formula	symmetry	case	functional	remark	result
W2S3Se	#164	As_Se, sublattice concentration 1/6	PBE+D3(BJ)	-	ΔE_sub 1.5 eV
Ti2SiGe3	C2	(100) surface, 4.3 Å film	DFT-PBEsol	doubtful: it includes the strain energy of another functional's geometry	surface energy σ 1.4 J/m2
3R-MoSe2	R3m	sheet, 1 layer	LDA+SOC	-	conduction band minimum below the vacuum level 4.0 eV
NiCo4Fe5	#123	(110) face, 5.9 Å thick film	DFT-r2SCAN	-	maximum local spin moment 3.162 μ_B
cubic Laves phase Co2Ta	-	Zn_Co, sublattice concentration 1/16	SCAN	doubtful	total spin moment per cell 21.31 μ_B
vanadium(IV) carbide (VC)	#187	-	DFT-PBE	-	net spin moment 0.2 Bohr magnetons per atom
W2MoS6	-	neutral W vacancy (site 1 of 2) in a sheet, 27-atom cell	DFT-PBE	-	vertical distance between the top and bottom atoms 3.151 Å; mean outward NN displacement Δr around the defect 0.018 Å; maximum host-atom displacement 0.084 Å
TiZrSi2	#31	-	PW91	-	mean density of states in a window of roughly ±0.2 eV centred on EF 0.301 states/eV per atom
Ga2InScO6	#164	neutral Va_O (next to 1 Ga and 3 In), periodic cell with 30 atoms	DFT-PBEsol	-	calculated largest gap near EF 1.126 eV; calculated occupied-unoccupied gap 1.126 eV
RbCdF3	Pm-3m	-	DFT-PBE	-	V/N 18 Å^3/atom
rhombohedral tetraaluminium tricarbide	-	(11-20) face, 8.3 Å thick film	DFT-r2SCAN	-	conduction band minimum below the vacuum level 3.6 eV
GaIn3S6	#146	-	DFT-r2SCAN	doubtful: it includes the strain energy of another functional's geometry	heat of formation -0.7 eV/atom
A15 Nb3Al	Pm-3n	neutral Nb vacancy, 32-atom cell	DFT-r2SCAN	-	mean outward NN displacement Δr around the defect 0.021 Å; maximum host-atom displacement 0.159 Å
Zr2CaBaO6	#123	-	HSE06@PBE	-	calculated bandgap 5.1 eV
Cu5Ir	#12	(100) face, 6.3 Å thick film	DFT-PBE	-	workfunction 5.1 eV
CuAl	#166	(10-10) face, 7.1 Å thick film	WC	-	mean density of states in a window of roughly ±0.2 eV centred on EF 0.284 states/eV per atom